{"formula": "copper niobium oxide (Cu3NbO4)", "sg": "I-42m, tetragonal", "case": "(1 1 0) slab", "xc": "r2SCAN", "remark": "perhaps lowered by a distortion", "γ_surf [J m-2]": 0.5}
{"formula": "KSc3O5", "sg": "Pnma", "case": "(013) surface", "xc": "r2SCAN", "γ_surf [J m-2]": 0.8}
{"formula": "wurtzite-derived Zn2SbN3(0 1 0) surface", "xc": "r2SCAN", "γ_surf [J m-2]": 1.3}
{"formula": "niobium osmium boride (Nb2OsB2)", "sg": "P4/mnc, tetragonal", "case": "(1 0 1) slab", "xc": "r2SCAN", "γ_surf [J m-2]": 2.7}
{"formula": "scandium nickel germanide (ScNi4Ge)", "sg": "F-43m, cubic", "case": "(1 0 0) slab, non-spin-polarized", "xc": "r2SCAN", "γ_surf [J m-2]": 1.8}
{"formula": "potassium lithium scandium telluride (KLiSc2Te4)", "sg": "Cmcm, orthorhombic", "case": "(1 3 1) slab", "xc": "r2SCAN+rVV10", "γ_surf [J m-2]": 0.5}
{"formula": "Mo3(OH)I5", "sg": "C2/c", "case": "(110) surface", "xc": "r2SCAN", "γ_surf [J m-2]": 0.5}
{"formula": "nickel indium selenide (NiIn8Se7)", "sg": "R3m, rhombohedral", "case": "(10-17) slab, non-spin-polarized", "xc": "r2SCAN+rVV10", "γ_surf [J m-2]": 0.5}
{"formula": "intermetallic WPd8(1 1 0) surface", "sg": "I4/mmm, tetragonal", "xc": "r2SCAN", "γ_surf [J m-2]": 1.6}
{"formula": "BaTbCuSeS2", "sg": "Cmcm", "case": "(131) surface", "xc": "r2SCAN", "γ_surf [J m-2]": 0.6}
{"formula": "Ca3O(CO4)", "sg": "I4/mcm, tetragonal", "case": "(1 1 0) slab", "xc": "r2SCAN", "γ_surf [J m-2]": 1.0}
{"formula": "Hf2N2Te", "sg": "P-3m1", "case": "(10-11) surface", "xc": "PBEsol", "γ_surf [J m-2]": 0.9}
{"formula": "intermetallic ZrRe2(10-14) surface", "sg": "R-3m, rhombohedral", "xc": "r2SCAN", "γ_surf [J m-2]": 3.0}
{"formula": "Cu2SeS", "sg": "P-4m2", "case": "(101) surface", "xc": "r2SCAN", "γ_surf [J m-2]": 0.5}
{"formula": "intermetallic TiFeCo(1 1 2) surface", "sg": "Imma, orthorhombic", "xc": "r2SCAN", "γ_surf [J m-2]": 2.5}
{"formula": "aktashite (Cu6Hg3As4S12)", "case": "(25-70) slab", "xc": "r2SCAN", "remark": "may be polar", "γ_surf [J m-2]": 0.4}
{"formula": "Ba4ScHfTa2O12(11-26) surface", "sg": "R-3m, rhombohedral", "xc": "r2SCAN", "γ_surf [J m-2]": 1.4}
{"formula": "Cs2TlAgCl6", "sg": "Fm-3m", "case": "(211) surface", "xc": "r2SCAN+rVV10", "γ_surf [J m-2]": 0.4}
{"formula": "NaTbS2", "sg": "R-3m", "case": "(10-17) surface", "xc": "r2SCAN", "γ_surf [J m-2]": 0.6}
{"formula": "YSc2Ge6SbTe12(1 3 -3) surface", "sg": "C2/m, monoclinic", "xc": "r2SCAN+rVV10", "γ_surf [J m-2]": 0.4}
{"formula": "tungsten boride (WB3)", "sg": "P-3m1, trigonal", "case": "(11-20) slab", "xc": "r2SCAN", "γ_surf [J m-2]": 3.5}
{"formula": "powellite (CaMoO4)", "case": "(1 1 2) slab", "xc": "r2SCAN+rVV10", "γ_surf [J m-2]": 0.8}
{"formula": "Al23VTe12S24", "sg": "P1", "case": "(10-1) surface", "xc": "r2SCAN", "γ_surf [J m-2]": 0.6}
{"formula": "strontium mercury zirconium oxide (Sr23HgZr4O32)", "sg": "Amm2, orthorhombic", "case": "(0 1 0) slab", "xc": "r2SCAN", "γ_surf [J m-2]": 1.2}
{"formula": "intermetallic Y2OsIr3(01-12) surface", "sg": "R-3m, rhombohedral", "xc": "r2SCAN", "γ_surf [J m-2]": 2.1}
{"formula": "magnesium cadmium sulfide (Mg4CdS5)", "sg": "I-4, tetragonal", "case": "(3 1 2) slab", "xc": "r2SCAN+rVV10", "γ_surf [J m-2]": 0.7}
{"formula": "TlSbO4(1 1 -1) surface", "sg": "P21/c, monoclinic", "xc": "r2SCAN", "γ_surf [J m-2]": 0.9}
{"formula": "magnesium iridium aluminum boride (Mg2Ir5AlB2)", "sg": "P4/mbm, tetragonal", "case": "(3 1 0) slab", "xc": "r2SCAN", "γ_surf [J m-2]": 2.3}
{"formula": "barium tin arsenide (BaSnAs2)", "sg": "I4/mcm, tetragonal", "case": "(1 1 2) slab", "xc": "r2SCAN+rVV10", "γ_surf [J m-2]": 0.7}
{"formula": "wolframite-type NiMoO4", "sg": "P2/c", "case": "(111) surface", "xc": "r2SCAN", "γ_surf [J m-2]": 0.8}
{"formula": "Cs2PdSi5S12", "sg": "I4/mcm", "case": "(110) surface", "xc": "r2SCAN", "remark": "may be polar", "γ_surf [J m-2]": 0.3}
{"formula": "beryllium cobalt aluminum oxide (BeCoAlO4)", "sg": "P4122, tetragonal", "case": "(0 0 1) slab, non-spin-polarized", "xc": "r2SCAN", "remark": "may be polar", "γ_surf [J m-2]": 2.4}